{"compound": "surface step chd* → cyclo[CH₂CHCHCHCHCH]* + H* on the Ru(0001) surface carrying 5.9 preadsorbed Cl per nm²", "system": "1.02 nm² cell, chd: 1,3-cyclohexadiene", "method": "optB88-vdW//rev-vdW-DF2", "remark": "not checked against measurements", "surface reaction energy ΔE, each adsorbate in its own cell [eV]": -0.32}
{"compound": "trigonal lithium metaniobate", "system": "Pt_Li defect", "method": "r²SCAN with HSE06 band edges", "remark": "the carriers may be the host's own; a charge may not be stable; a further charge may be stable", "highest stable charge state [e]": 5}
{"compound": "chlorine incorporated in place of oxygen in an amorphous oxide of In, Ga and Zn in the atomic ratio 1:3:2", "system": "site-averaged value", "method": "HSE06 (relaxed in HSE06)", "remark": "a learned potential made the glass; not checked against measurements; a lower hop is often missed; one hop doesn't show how mobile it is", "minimum Cl jump barrier, charge state +1 [eV]": 1.41}
{"compound": "C-type yttrium(III) oxide", "system": "(Zr_Y–Va_O) defect complex, charge state 0, total spin 1/2, Y site with CN = 6 (avg. Y–O 2.28 Å), point group ≈ C1", "method": "DD-PBE0 on HSE06 geometries", "combined contribution of all oxygen atoms to the net spin magnetisation [electrons]": 0.33, "combined contribution of all yttrium atoms to the net spin magnetisation [electrons]": 0.48, "combined contribution of all zirconium atoms to the net spin magnetisation [electrons]": 0.19}
{"compound": "β-Si₃N₄ (0001) facet functionalized with NH₂ at 6.0/nm² and NH at 6.0/nm²", "system": "C atom (in a molecule with no bond to the surface; bonded to N and 2 C; C-N 1.37 Å, C-C 1.40 to 1.41 Å) of intact adsorbed benzotriazole, surface coverage 0.67 nm⁻²", "method": "PBEsol ΔSCF on r²SCAN+rVV10 geometries", "remark": "its lab check passed, but had no case like this", "C 1s binding energy (referenced to the vacuum level of the adsorbate-free surface, calibrated to one measured line) [eV]": 289.68}
{"compound": "zero-bias (short-circuit) wurtzite GaN(0001) capacitor with two MoO₂-terminated SrMoO₃(001) contacts", "system": "8 cation layers thick, cubic perovskite SrMoO₃ strained to match the film, single domain with abrupt interfaces", "method": "spin-polarized r²SCAN+rVV10 on geometries relaxed without spin", "remark": "the same calculation in r2SCAN+rVV10 missed its lab check; a band edge is near the Fermi level in r2SCAN+rVV10, so carriers may spill into the film; includes any change in the interface's bonding", "change in electron barrier height on polarisation reversal (pointing away from the electrode minus towards it) [eV]": 1.22}
{"compound": "single F adatom on bare rutile TiO2(110)", "method": "transition-state theory on PBEsol with r²SCAN+rVV10's prefactor", "remark": "the same calculation in r2SCAN+rVV10 missed its lab check on barriers; depends on the slab's thickness", "single-path hopping rate in the second most favourable direction at 25 °C [s⁻¹]": 2.8e-36, "single-path hopping rate in the second most favourable direction at 100 °C [s⁻¹]": 1.4e-26, "single-path hopping rate in the second most favourable direction at 250 °C [s⁻¹]": 1.7e-15, "single-path hopping rate in the second most favourable direction at 400 °C [s⁻¹]": 2.3e-09}
{"compound": "monoclinic zirconium oxide", "system": "Si_Zr defect, uncharged defect, silicon relaxed away from the ideal site, mean over crystal directions", "method": "HSE06 (partly with r²SCAN force constants) + T-matrix and Boltzmann transport", "remark": "the same calculation in r2SCAN missed its lab check; the host's anharmonic force constants fit less well than usual", "lattice thermal conductivity at 300 K for a defect concentration of 1 × 10¹⁷ cm⁻³ [W m-1 K-1]": 10.6, "κph (T = 300 K, n_def = 1 × 10¹⁸ cm⁻³) [W m-1 K-1]": 10.6, "lattice thermal conductivity at 300 K for a defect concentration of 1 × 10¹⁹ cm⁻³ [W m-1 K-1]": 10.3, "lattice thermal conductivity at 300 K for a defect concentration of 1 × 10²⁰ cm⁻³ [W m-1 K-1]": 8.45, "lattice thermal conductivity κL (300 K, 1e21 defects/cm³) [W m-1 K-1]": 4.53}
{"compound": "GaN(101̄0)-supported W_3 cluster (bare support)", "system": "lowest total energy among the structures sampled, no cluster-surface reaction", "method": "GGA-PBEsol", "remark": "the same calculation in r2SCAN+rVV10 missed its lab check; the intact adatom is only metastable", "Eb/n relative to isolated adatoms (positive = attractive) [eV]": 1.06}
{"compound": "baddeleyite-type hafnium dioxide", "system": "(C_O–W_Hf) defect complex, charge -2, spin 1, on the O site with 4 Hf at a mean 2.20 Å, about C1 symmetry, nucleus: Hf with 6 O at 2.08 to 2.27 Å and 1 C at 2.16 Å, 3.26 Å from the atom with the most spin", "method": "r²SCAN on HSE06 geometries", "integrated spin magnetization in the atom's Voronoi volume [electrons]": 0.027}
{"compound": "amorphous indium zinc oxide with an atomic In:Zn ratio of 5:1", "system": "O atom (bonded to 4 In; 2.98 Å from the defect) at interstitial H (charge -1; as H on metal; nearest metals In at 1.8 Å, In at 2.1 Å, In at 2.8 Å, In at 3.1 Å and In at 3.2 Å)", "method": "r²SCAN", "remark": "not checked against measurements; a learned potential made the glass; usually not the lowest form at this charge; without the cell's charged background, about 0.2 eV higher per unit of positive charge; with the core hole its sign may differ", "initial-state O 1s binding energy relative to the average for oxygen in the defect-free film [eV]": -0.16, "O 1s binding energy shift in the initial-state approximation, relative to the same atom without the defect [eV]": -0.06}
{"compound": "bare Pd(111)", "system": "ordered monolayer of the phosphonic acid C8H19O3P (R-PO(OH)2 → RPO3H* + ½ H2, R = octyl), 3.81 molecules per nm², 1 per cell", "method": "rev-vdW-DF2", "remark": "r2SCAN+rVV10's magnetism here may be an artefact; without spin, though the layer may be magnetic", "gauche defect count of the molecular tails [per cell]": 0, "average number of bonds formed with the substrate [per molecule]": 2, "average length of the bonds between the molecule's oxygen and surface palladium [Å]": 2.14}
{"compound": "clean iridium (111) surface", "system": "ordered monolayer of the thiol C7H8S (R-SH → RS* + ½ H2, R = benzyl), coverage 3.93 molecules nm⁻², 2 per surface cell", "method": "rev-vdW-DF2", "remark": "not checked against measurements", "work function Φ of the uncoated substrate [eV]": 5.80}
{"compound": "gaseous SbCl2(NHtBu)", "system": "name: (tert-butylamido)dichloroantimony", "method": "binary-encounter-Bethe (BEB) theory on G0W0 levels//ωB97X-D3(BJ)", "remark": "not checked against measurements", "kiz (Maxwellian, Te = 2 eV) [m³/s]": 5.9e-16, "kiz (Maxwellian, Te = 3 eV) [m³/s]": 5.1e-15, "kiz (Maxwellian, Te = 5 eV) [m³/s]": 3.4e-14, "kiz (Maxwellian, Te = 10 eV) [m³/s]": 1.8e-13}
{"compound": "divanadium nitride", "space_group": "P3̄1m", "system": "K_V defect", "method": "r²SCAN", "q_Bader(K) [e]": 0.48, "local magnetic moment on K [μ_B]": 0, "defect relaxation volume [Å³]": 10.9, "minimum K-N distance [Å]": 2.26, "minimum K-V distance [Å]": 2.64}
{"compound": "amorphous indium zinc oxide with an atomic In:Zn ratio of 1:3", "system": "Zn atom (bonded to 4 O; 2.48 Å from the defect) at an O vacancy (charge +2; the missing O was bonded to 1 In and 3 Zn; nearest metals Zn at 2.3 Å, Zn at 2.3 Å, Zn at 2.5 Å, In at 2.5 Å and Zn at 3.1 Å)", "method": "HSE06 on r²SCAN geometries", "remark": "such values missed their lab check; a learned potential made the glass; includes a lasting rearrangement of the glass", "⁶⁷Zn NQCC (C_Q) [MHz]": 39.4}
{"compound": "SiO₂/Si(001) under 1.5% biaxial tension", "system": "O atom (bonded to 2 Si at 1.63 to 1.70 Å with an angle of 148°; 2.2 Å from the defect's centre; 1.8 Å into the Si from the interface) at a Si vacancy (charge 0; 2.1 Å into the Si from the interface) in a stack", "method": "HSE06 ΔSCF", "remark": "atoms' shifts narrowly missed their lab check; one small model of the interface; atoms move off their sites; includes this model's interface dipole", "O 1s chemical shift from the average binding energy in the bulk-like region of the amorphous SiO₂ in the absence of the defect [eV]": -1.90}
{"compound": "amorphous gallium zinc oxide with an atomic Ga:Zn ratio of 5:1", "system": "O atom (neighbours Ga at 1.77 Å (which has 4 O), Ga at 1.79 Å (4 O); 2.09 Å from the defect) at an O vacancy (charge +2; the missing O was bonded to 3 Ga; nearest metals Ga at 1.6 Å, Ga at 2.2 Å, Ga at 2.6 Å, Ga at 3.3 Å and Ga at 3.4 Å)", "method": "r²SCAN", "remark": "not checked against measurements; a learned potential made the glass; includes a lasting rearrangement of the glass; without the cell's charged background, about 0.2 eV higher per unit of positive charge; with the core hole its sign may differ", "initial-state O 1s binding energy relative to the average for oxygen in the defect-free film [eV]": -0.21, "O 1s binding energy shift in the initial-state approximation, relative to the same atom without the defect [eV]": -0.67}
{"compound": "H interstitial in amorphous In-Ga-Zn-O (In:Ga:Zn = 1:1:2)", "method": "HISS", "remark": "a learned potential made the glass; the activation energy is too high, to judge by measurements", "standard deviation over samples of the long-range migration barrier from the deepest site, charge +1 [eV]": 0.16}
{"compound": "amorphous oxide with a metal composition of In:Ga:Zn = 2:3:1", "system": "O vacancy holding one H (charge 0; as H on metal; the missing O was bonded to 1 In, 2 Ga and 1 Zn; nearest metals Ga at 1.8 Å, Ga at 2.2 Å, In at 2.4 Å, Zn at 2.9 Å and Ga at 3.6 Å)", "method": "HSE", "remark": "not checked against measurements; a learned potential made the glass; a separate and much higher structure than the next lower charge's; it may ionize in a larger cell", "energy of charge state q minus the mean energy of states q−1 and q+1 (q is never stable when positive) [eV]": 3.29}
{"compound": "SiMe3Cl adsorbed on Pt(111), with a quarter layer of O in fcc hollows (2×2)", "system": "coverage 0.94 per nm², reacted: split into SiC3H9 (on O) and Cl (on Pt), 1 Si-Cl bond opened", "method": "vdW-DF2", "remark": "not checked against measurements; other products may be lower", "reactive adsorption energy from the gas (negative if exothermic) [eV]": -0.90}
{"compound": "Al₇BN₈", "space_group": "Cm", "system": "Ni_Al defect, ordered alloy, 4b site with 4 N nearest neighbors at an average distance of 1.90 Å, under the growth conditions most favorable for the defect, Δμ_Ni = 0 eV and Δμ_Al = -2.23 eV relative to the elemental phases", "method": "r²SCAN with HSE06 band edges", "remark": "the host itself is unstable; the chemical potentials are unsure; not checked against measurements", "defect formation energy ΔHD,q (q = +2, EF = EV) [eV]": 0.60, "defect formation energy ΔHD,q (q = +1, EF = EV) [eV]": 1.67, "defect formation energy ΔHD,q (q = 0, EF = EV) [eV]": 2.50, "defect formation energy ΔHD,q (q = -1, EF = EV) [eV]": 4.80, "defect formation energy ΔHD,q (q = -2, EF = EV) [eV]": 8.76, "defect formation energy with EF halfway between the VBM and CBM [eV]": 2.25}
{"compound": "gallium monoarsenide", "system": "Au_Ga defect, charge 0, spin 1, about C3v symmetry, nucleus: As with 4 Ga at 2.45 to 2.47 Å, 6.19 Å from the atom with the most spin, mean of 6 alike", "method": "r²SCAN on HSE06 geometries", "remark": "the ground state is unsure; sensitive to the k-mesh; rough, as it's sensitive to the k-mesh; the sign means little, as η is near 1", "quadrupole coupling constant e²qQ/h of ⁷⁵As [MHz]": 8.58}
{"compound": "a-LaAlO₃", "system": "reaction Al-O + CH3OH → Al-OCH3 + H-O of one molecule with one Al-O bond, at a representative 1.81 Å Al–O bond, attacked Al coordinated by 4 O, leaving O by 2 Al and 2 La at 94°, 97° and 158° to the bond", "method": "rev-vdW-DF2 on r²SCAN+rVV10 geometries", "remark": "not checked against measurements; a learned potential made the glass; other bonds change too; the search is unsure in glasses with a metal", "pre-reactive complex energy relative to the separated reactants (free molecule and empty glass) [eV]": 2.11}